Computed values

When the LaPt2(100)/CaZrO3(010) interface, coincidence cell 2 is calculated with r2SCAN+rVV10 (remark: this method failed a lab check: work of separation), the work of separation is 2.33 J/m². We ran r2SCAN+rVV10 on the Ga(001)/AlGaAs2(100) [zincblende (110)] interface and found that its shortest distance across is 2.46 Å and its interface dipole is -0.458 eV. When Cd3Te2S [No. 9] (carriers: holes) is calculated with HSE06 with spin-orbit coupling where it matters, at 300 K, the density-of-states mass of the holes in HSE06 is 0.57 mₑ. We ran r2SCAN+rVV10 with HSE06 band edges on monolayer GaTe on VTe2 (remark: this method failed a lab check: a barrier's change between two contacts, against spectra) and found that its electron barrier is 1.21 eV and its hole barrier is 0.908 eV. We ran r2SCAN+rVV10 on the cubic ZrO2(111)/ZnO(10-10) interface and found that its work of separation is 1.33 J/m², its shortest distance across is 1.96 Å and its interface dipole is 0.409 eV. When the Ta(110)/CdGeAs2(110) interface is calculated with r2SCAN+rVV10, the shortest distance across is 2.52 Å and the interface dipole is 0.482 eV. We ran dielectric-dependent PBE0 on the interface between a-Nb2Ti2O9 and 4H-SiC (remark: a learned potential made the glass) and found that its theoretical insulator gap is 5.16 eV. When a bilayer with SnSb2Te4 on top of ZrS3 is calculated with r2SCAN+rVV10, the binding energy is 15.7 meV/Å², the spacing is 3.50 Å and the interface dipole is -0.0835 eV. We ran r2SCAN meta-GGA on the (10-11) surface of CaAgTl [P-6m2] (remark: perhaps lowered by a distortion) and found that its surface energy is 0.7 J/m2. We ran r2SCAN+rVV10 with HSE06 band edges on the PbZrO3(001)/cubic CdS(100) heterojunction and found that its valence offset (film less substrate) is 0.394 eV and its conduction offset (film less substrate) is 1.82 eV. When the TiO2(100) (P4_2/mnm)/MgB4(100) interface, coincidence cell 2 is calculated with r2SCAN+rVV10, the work of separation is 0.874 J/m², the shortest distance across is 1.40 Å and the interface dipole is 1.61 eV. When Cmcm TiSi2(010) on Pmmn CrSBr(001) is calculated with r2SCAN+rVV10, the shortest distance across is 2.61 Å and the interface dipole is -1.73 eV. When the Pd5B2(100)/Ge2Sb2Te5(0001) interface is calculated with r2SCAN+rVV10 (remark: this method failed a lab check: work of separation), the work of separation is 1.50 J/m². We ran r2SCAN+rVV10 with HSE06 band edges on Nb2AlC(0001)/InGaAs2(100) [zincblende (110)] (remark: this method failed a lab check: a barrier's change between two metals on one substrate) and found that its electron barrier is -0.248 eV and its hole barrier is 0.807 eV. We ran r2SCAN+rVV10 with HSE06 band edges on the MgS(100)/SiO2(001) (I-42d) heterojunction, coincidence cell 2 and found that its valence offset (film less substrate) is 3.04 eV and its conduction offset (film less substrate) is -0.957 eV. When BaB2S4 [Cc] is calculated with HSE06 hybrid DFT, the complexity factor of the electrons in HSE06 is 2.1, the electron mass in HSE06, in the lightest direction is 0.82 mₑ, the electron mass in HSE06, in the heaviest direction is 2.87 mₑ, the least vertical distance from the electrons' band to the next, near its edge, in HSE06 is 0.56 eV, the assured complexity factor of the electrons in HSE06 is 2.1 and the assured density-of-states mass of the electrons in HSE06 is 2.18 mₑ. We ran r2SCAN+rVV10 on the AgInSe2(101)/BaZnO2(10-10) interface and found that its work of separation is 1.20 J/m², its shortest distance across is 2.02 Å and its interface dipole is 1.36 eV. We ran r2SCAN+rVV10 with HSE06 band edges on Pm-3m TmAu(111) on Fm-3m SrS(100) (remark: this method failed a lab check: a barrier's change between two metals on one substrate; 4f levels left out) and found that its electron barrier is 0.245 eV and its hole barrier is 3.17 eV. We ran r2SCAN meta-GGA on the MnNi7As2 (101) surface [No. 139] and found that its surface energy is 1.6 J/m2. We ran r2SCAN+rVV10 on the TaB2(10-12)/Pd(100) interface and found that its work of separation is 4.72 J/m², its shortest distance across is 2.11 Å and its contact potential is -1.05 eV. We ran r2SCAN meta-GGA on W3Mn on amorphous HfSiO4 (remark: a learned potential made the glass) and found that its work function of the parted electrode is 4.24 eV and its unrelaxed work of separation is 1.78 J/m². We ran r2SCAN+rVV10 on the Mg2Ge(110)/BP(110) interface and found that its work of separation is 1.57 J/m², its shortest distance across is 2.23 Å and its interface dipole is -1.23 eV. When PtO2 on PbI2 is calculated with r2SCAN+rVV10 with HSE06 band edges, the electron barrier from the lower sheet into the upper is -0.488 eV. When the V3Si(100)/Ba5Sb4(100) interface is calculated with r2SCAN+rVV10 (remark: this method failed a lab check: work of separation), the work of separation is 1.87 J/m². We ran r2SCAN+rVV10 on the Ta2C(01-11)/cubic La2O3(110) interface (remark: this method failed a lab check: work of separation) and found that its work of separation is 1.59 J/m². When the IrO2(100)/CoGe2(201) interface is calculated with r2SCAN+rVV10, the work of separation is 2.86 J/m², the shortest distance across is 1.81 Å and the contact potential is 1.38 eV. When the ScAlN2(010) [wurtzite (10-10)]/ferroelectric orthorhombic HfO2(100) interface is calculated with r2SCAN+rVV10, the work of separation is 2.14 J/m², the shortest distance across is 2.05 Å and the interface dipole is -2.22 eV. We ran dielectric-dependent PBE0 on the interface between a-Al0.9Y0.1O1.5 and GaN (remark: a learned potential made the glass) and found that its theoretical insulator gap is 7.05 eV. When the Ga(001)/HfN(100) interface is calculated with r2SCAN+rVV10, the work of separation is 1.64 J/m², the shortest distance across is 2.38 Å and the contact potential is 2.07 eV. We ran r2SCAN+rVV10 with HSE06 band edges on NiSb(0001)/Ga2Te5(100), coincidence cell 2 (remark: this method failed a lab check: a barrier's change between two metals on one substrate) and found that its electron barrier is 1.08 eV and its hole barrier is 0.413 eV. We ran r2SCAN+rVV10 with HSE06 band edges on CuAl2(101)/monoclinic Al2O3(100) (remark: this method failed a lab check: a barrier's change between two metals on one substrate) and found that its electron barrier is 2.31 eV and its hole barrier is 4.33 eV. When Au(111)/Na2O(111) is calculated with r2SCAN+rVV10 with HSE06 band edges (remark: this method failed a lab check: a barrier's change between two metals on one substrate), the electron barrier is 2.66 eV and the hole barrier is 0.928 eV.